Simulation summary

Task: estimate the DFT-LDA result for a freestanding sheet of ordered PbSe₀.₅S₀.₅ (remark: doubtful: it includes the strain energy of another functional's geometry).
Answer: ΔE_mix vs. isostructural 2D PbSe and 2D PbS 10.17 meV atom⁻¹

Q: What does PBE+D3(BJ) give for a neutral O interstitial in La2BiO2 (I4/mmm) (25-atom cell)?
A: The density of electronic states g(E) within roughly 0.4 eV on either side of the Fermi level is 0.135 states/eV per atom.

Task: estimate the MACE-MPA-0 (machine-learned potential) result for a (100)-oriented VMnSi₄ surface (C2/m) (3.8 Å film).
Answer: surface formation energy 1.77 J/m2

Task: estimate the MACE-MPA-0+D3(BJ) (machine-learned potential) result for ordered InSb₀.₂₅P₀.₇₅ (P4̄3m).
Answer: longitudinal acoustic velocity (polycrystalline average) 4.355 km s⁻¹, S-wave velocity of the polycrystalline material 2.161 km s⁻¹ and θD from the mean sound velocity 237.9 K

Q: What does DFT (PBE) give for a (100)-oriented Pd₄S surface (P4̄2₁c) (7.6 Å film)?
A: The work function is 4.82 eV.

Q: What does DFT-LDA give for K substituting for Ba in Ba3W2O9 (R-3c) (1 in 6)?
A: The substitution energy is 4.69 eV.

Q: What does r2SCAN meta-GGA give for Au₆AsPS₆ (R3) (remark: doubtful: it includes the strain energy of another functional's geometry)?
A: The enthalpy of formation is -0.10 eV atom⁻¹.

Q: What does SevenNet-l3i5 (machine-learned potential) give for a neutral vacant Hf site (Vac_Hf) (next to 2 C and 4 N) in Hf₄CN₃ (Cmmm) (32-atom cell, from the pure elements)?
A: The formation energy E_f is 3.35 eV.

Q: What does DFT (PBE) give for a (100)-oriented CeRuPO surface (P4/nmm) (4.0 Å film)?
A: The work function is 4.09 eV.

Q: What does PBE+D3(BJ) give for a neutral vacant Sn site (Vac_Sn) in cubic BaSnO₃ (Pm3̄m) (40-atom cell, from the pure elements) (remark: doubtful: it includes the strain energy of another functional's geometry)?
A: The formation energy E_f is 9.86 eV.

Q: What does DFT (PBE) give for Pb₄Sn₂S₄TeSe (Amm2)?
A: The directionally averaged hole effective mass (harmonic mean) is 0.619 m0.

Q: What does DFT-LDA give for SnGe₂O₆ (C222)?
A: The electron effective mass is 0.39 m0.

Q: What does revPBE give for In substituting for Pb in PbTiO3 (Cmm2) (under +1% of biaxial strain in the (110) plane, 25% In)?
A: The total spin moment ms of the cell is 0.996 μ_B and the maximum site-projected spin moment is 0.269 μ_B.

Task: estimate the WC result for the (010) surface of Sn2Sb2Se5 (Cm) (11.8 Å film).
Answer: electron affinity (EA) 3.98 eV

Q: What does DFT (PBE) give for Ca3AuN (Pm-3m)?
A: The density of electronic states g(E) within roughly 0.4 eV on either side of the Fermi level is 0.517 states/eV per atom.

Task: estimate the DFT (PBEsol) result for GaScO₃ (R32).
Answer: enthalpy of formation -2.75 eV atom⁻¹

Task: estimate the PBE+D3(BJ) result for the (001) surface of ZnSnSb2 (P-4m2) (18.8 Å film).
Answer: work function 4.34 eV

Q: What does DFT (PBE) give for Br-site Se (Se_Br) in AuBr (Fddd) (under +2% of biaxial strain in the (110) plane, 1 in 16)?
A: The lattice parameter a is 9.254 Å, the unit-cell parameter b is 10.14 Å, the c lattice constant is 10.97 Å, the average distance from the dopant site to its 2 nearest neighbors is 2.370 Å and the per-atom volume change ΔV/V0 is -0.676 %.

Task: estimate the MACE-MPA-0 (machine-learned potential) result for Fe3Ni2 (C2/m).
Answer: Voigt–Reuss–Hill shear modulus 46.27 GPa and Hill Young's modulus EH 128.0 GPa
In the lab, Fe0.60Ni0.40 (alloy, Fm-3m) shows a shear modulus of 72 GPa (paramagnetic-state modulus).

Task: estimate the r2SCAN+D3(BJ) result for S-site As (As_S) (site 2 of 3) in TaMoS₃Se (P3m1) (8.33% As) (remark: doubtful: the cells may differ in a second way, such as a distortion that only some of them made, so their differences needn't come from the stated change).
Answer: density of electronic states g(E) within roughly 0.4 eV on either side of the Fermi level 0.410 states/eV per atom

Q: What does PBE+D3 give for a sheet of Sb4S3Te3?
A: The electron affinity (EA) is 4.68 eV.

Q: What does PBEsol+D3(BJ) give for TlAlPSb (P3m1)?
A: The calculated VBM–CBM gap is 0.00 eV.

Task: estimate the PBEsol+U result for a (100)-oriented beta-CsCrCl₃ surface (18.6 Å film) (remark: not the ground state; doubtful: it includes the strain energy of another functional's geometry).
Answer: surface formation energy 0.11 J/m2

Task: estimate the PBE+D3(BJ) result for ordered InSe₀.₅S₀.₅ (Cm).
Answer: electron effective mass 0.10 m0

Task: estimate the MACE-MPA-0 (machine-learned potential) result for FePtPd₂Ni₂ (C2).
Answer: Voigt–Reuss–Hill shear modulus 78.93 GPa, Hill Young's modulus EH 208.0 GPa, Poisson's ratio (Voigt–Reuss–Hill average) 0.318, longitudinal acoustic velocity (polycrystalline average) 5.016 km s⁻¹, S-wave velocity of the polycrystalline material 2.594 km s⁻¹ and θD from the mean sound velocity 361.2 K

Q: What does PET-OMat-S (machine-learned potential) give for Si-site Ge (Ge_Si) in B20 CoSi (1 in 16)?
A: The substitution energy is 0.99 eV.

Task: estimate the HSE06@PBE result for a (112̄0)-cut slab of InGaPAs (about 8 Å thick (on the ordered crystal's own axes), with N for the outermost As).
Answer: VBM depth below vacuum 5.66 eV

Task: estimate the DFT (PBE) result for a (001) slab of nisbite (NiSb₂) (11.7 Å film).
Answer: work function 4.56 eV

Task: estimate the MACE-MPA-0 (machine-learned potential) result for Zn₃Pb (Pm3̄m) (remark: doubtful: the cell and its end members may not have kept one structure).
Answer: enthalpy of mixing ΔH_mix with respect to pure Fm3̄m lead and Fm3̄m zinc 187.9 meV atom⁻¹

Q: What does HSE06 hybrid DFT give for Li₄Ga₂AlInO₈ (C2) (remark: doubtful: it includes the strain energy of another functional's geometry)?
A: The ΔH_mix relative to Li₂GaAlO₄ (C2221) and Li₂GaInO₄ (C2221) is 8.786 meV atom⁻¹.

Q: What does r2SCAN meta-GGA give for As-site Sn (Sn_As) (site 1 of 3) in ordered AlP₀.₄As₀.₆ (R3m) (1 in 9)?
A: The lattice parameter a is 3.965 Å, the c lattice constant is 49.13 Å, the average distance from the dopant site to its 4 nearest neighbors is 2.600 Å and the per-atom volume change ΔV/V0 is 1.919 %.

Task: estimate the DFT-LDA result for MnFeNi₂ (I4̄m2).
Answer: density of electronic states g(E) within roughly 0.4 eV on either side of the Fermi level 1.591 states/eV per atom, spin polarization near EF 0.92 % and maximum site-projected spin moment 0.446 μ_B